First-principles data

| compound | case | theory | remark | initial-state Ga 1s binding-energy shift (relative to its element's mean in the defect-free film) [eV] | initial-state Ga 1s binding-energy shift (relative to the same atom without the defect) [eV] |
|---|---|---|---|---|---|
| amorphous InGaZnO4 of low density (5.24 g/cm³) | Ga atom (bonded to 4 O; 3.81 Å from the defect) at an O vacancy (charge +2; the missing O was bonded to 1 In, 1 Ga and 1 Zn; nearest metals In at 1.8 Å, Zn at 2.1 Å, Ga at 2.5 Å, Zn at 2.8 Å and Zn at 3.1 Å) | DFT-r2SCAN | not checked against measurements; a learned potential made the glass; includes a lasting rearrangement of the glass; without the cell's charged background, about 0.2 eV higher per unit of positive charge; with the core hole its sign may differ | 0.52 | 0.39 |